First-principles data

r2SCAN on r2SCAN+rVV10 geometries predicts that a surface Cu atom (bonded to 8 Cu, and to Si and I of the adsorbate; 0.1 Å above the adsorbate-free surface's top heavy atom; one of 2 alike) beside reacted SiH2I2 (split into SiH2 (on Cu) and 2 × I (on Cu)) on bare (100)-oriented copper surface (coverage 0.99 per nm²) (remark: other products may be lower) has a Bader charge of Cu (ground state) of -0.01 e and a Bader charge of Cu (with the core hole, counting its charge) of 0.51 e.